DFT results

Crystal & Symmetry & Case & Method & Remark & Result \\
\hline
Mn3ZnC & Pm-3m & elements: metals & DFT-r2SCAN & - & energy cost of the most favourable interchange of two atoms of different species 1.30 eV \\
TiGe₂O₆ & Pmn2₁ & - & DFT-r2SCAN & - & formation energy per atom -2.3 eV per atom \\
Zr₂SiAsSe₂ & P2₁/m & - & DFT-r2SCAN & - & K0 100 GPa \\
AgZnMn₄Se₈ & F-43m & - & DFT-r2SCAN & - & net magnetic moment μ 1.1 Bohr magnetons per atom \\
Li₂AgAs & Cmcm & - & r2SCAN+rVV10 & - & V/N 18 Å³ per atom \\
ScIn₂₂MoSe₃₀S₆ & Cm & (001) surface plane & r2SCAN+rVV10 & - & surface energy 0.5 J/m² \\
Pb6Bi3Nb5Se19 & Amm2 & - & r2SCAN+rVV10 & - & net magnetic moment μ 0.0 Bohr magnetons per atom \\
NbV₂Re₆N₆ & P6₃/mmc & - & DFT-r2SCAN & - & ρ 14.62 g cm⁻³; energy relative to the most stable decomposition products 33 meV atom⁻¹; crystal binding energy relative to isolated atoms 6.57 eV per atom; density of states at the Fermi level 0.24 per eV per atom \\
SrCaEr6Ir14Si14 & P4mm & - & DFT-r2SCAN & - & ρ 11.55 g cm⁻³; energy relative to the most stable decomposition products 20 meV atom⁻¹; density of states at the Fermi level 0.31 per eV per atom \\
Na₂ThN₂ & P-3m1 & - & DFT-HSE06 & - & computed electronic band gap 2.9 eV \\
Co₃InN & Pm-3m & - & DFT-r2SCAN & - & maximum magnetic moment on an individual atom 1.09 Bohr magnetons; spontaneous magnetization 0.69 T; abs(P(EF)) 51 %; energy gain of the FM state over the most stable alternative spin configuration 82 meV per magnetic atom \\
Ba₄AsSe₃ & I4/mmm & - & r2SCAN+rVV10 & the magnetic order is undecided & net magnetic moment μ 0.0 Bohr magnetons per atom \\
LaSiC₆ & Pmmn & - & r2SCAN+D4 & - & formation energy per atom -0.2 eV per atom \\
TiWO₂(PO₄)₂ & P2₁ & - & r2SCANh & - & computed minimum direct energy gap 1.53 eV; ρ 4.02 g cm⁻³; energy relative to the most stable decomposition products 31 meV atom⁻¹ \\
Cs₃CuTi₂O₆ & P1 & - & DFT-HSE06 & - & computed minimum direct energy gap 4.48 eV; computed E_gap with SO coupling 4.35 eV \\
HfCl₂ (hafnium(II) chloride) & P6₃/mmc & (0001) surface plane & r2SCAN+D4 & - & surface energy 0.1 J/m² \\
RuSeS & P2₁3 & - & DFT-r2SCAN & - & shear modulus G 115 GPa; elastic modulus (E) 281 GPa \\
ZrP₂ (zirconium diphosphide) & I4/mcm & (100) surface plane & DFT-r2SCAN & - & surface energy 1.5 J/m² \\
Nd₆O₇Se₂ & P-3m1 & - & DFT-r2SCAN & - & K0 117 GPa \\
LiSr₂IrO₆ & P1 & - & DFT-HSE06 & - & computed electronic band gap 0.7 eV \\
Tl₂HfCl₆ (thallium hexachlorohafnate) & Fm-3m & - & r2SCAN+rVV10 & - & V/N 27 Å³ per atom \\
Rb₃HoO₃ & C2/m & - & DFT-HSE06 & 4f levels left out & computed electronic band gap 3.5 eV \\
Li₅Be₂Mo₈Si₁₄N₃₂ & P-3m1 & - & r2SCAN+rVV10 & - & formation energy per atom -1.2 eV per atom \\
Zn₂GaPN₄ & P2₁ & - & DFT-r2SCAN & - & V/N 11 Å³ per atom \\